First-principles data

| Crystal | Symmetry | Case | Functional | Remark | Substitution energy [eV] |
|---|---|---|---|---|---|
| Ga2Se2Te | I41md | Al substituting for Ga, 1 in 12 | HSE06 | doubtful: it includes the strain energy of another functional's geometry | -0.61 |
| chalcopyrite CuGaTe2 | - | Mo_Cu, 1 out of 16 | r2SCAN+rVV10 | doubtful: it includes the strain energy of another functional's geometry | 3.35 |
| In5P2Sb3 | Cm, No. 8 | Pb_In (site 3 of 5), 1 out of 15 | r²SCAN | - | 1.06 |
| YAgZrS4 | Imma | Se substituting for S (next to 1 Ag, 2 Y and 1 Zr), 1 in 16 | PBEsol | - | 0.47 |
| CdInSbSe | R3m, No. 160 | Zn_Cd, 1 out of 7 | PET-OMAD-S (machine-learned potential) | - | 0.11 |
| ScZr2P | Cmcm | Se substituting for P, 1 in 6 | HSE06 | - | 0.39 |
| SrCa5Te6 | C2/m | Bi substituting for Te (site 1 of 2), 1 in 18 | r²SCAN | - | 3.00 |
| SnGe2SiSe8 | P2, No. 3 | Al_Ge (site 2 of 2), 1 out of 8 | HSE06 | doubtful: it includes the strain energy of another functional's geometry | -0.29 |
| TaW7 | P-4m2 | Nb substituting for Ta, 1 in 4 | r²SCAN | - | 0.13 |
| Hf2CN | R3m | Si substituting for C, 1 in 7 | HSE06 | - | 2.09 |
| Y5TiN6 | C2/m, No. 12 | S_N (site 1 of 2), 1 out of 18 | HSE06 | - | 0.54 |
| VCo3 | Pm-3m, No. 221 | Pt_V, 1 out of 8 | r2SCAN+SOC | - | 2.16 |